DFT results

We ran DFT (r2SCAN) on Li12La3As7 (0 0 1) (P1) and found that its surface energy per unit area is 0.51 J m-2.